Calculated properties

formula; symmetry; case; method; result
tetragonal Pt₅NiPd₄; P4/mmm; on the lattice of Pt5NiCu4; LDA; "density of states within about 0.2 eV of the Fermi level 1.492 states/eV per atom; largest spin moment on one atom 0.000 μB"
CoPt5; Cmmm; -; PBEsol+SOC; "density of states within about 0.2 eV of the Fermi level 1.303 states/eV per atom; largest spin moment on one atom 1.975 μB; largest orbital moment on one atom, in size 0.072 μB"